We ran DFT (PBEsol) on monoclinic W2PN3 in Cm and found that its average N nearest-neighbor distance is 1.537 Å and its average P nearest-neighbor distance is 1.629 Å. When In2GaAlAsN3 in Pm is calculated with DFT (PBE), the average N nearest-neighbor distance is 1.948 Å and the average As nearest-neighbor distance is 2.396 Å.